- ZrNbN2 (P4/mmm): HSE12s (remark: doubtful: the cell and its end members may not have kept one structure) enthalpy of mixing ΔH_mix from the Fm-3m end members ZrN and NbN 24.39 meV/atom
- cubic Zr3NbN4 (Pm-3m, no. 221): PET-MAD-S 1.6 (machine-learned potential) (remark: doubtful: the cell and its end members may not have kept one structure) enthalpy of mixing ΔH_mix from the Fm-3m end members ZrN and NbN 23.83 meV/atom